## triclinic Ba7Cr(BO3)6 (P-1), at a temperature of 600 K
r2SCAN+U results
phonon frequency at 50% of cumulative κ_lat (grain size 100 nm): 43 cm⁻¹
phonon frequency at 90% of cumulative κ_lat (grain size 100 nm): 162 cm⁻¹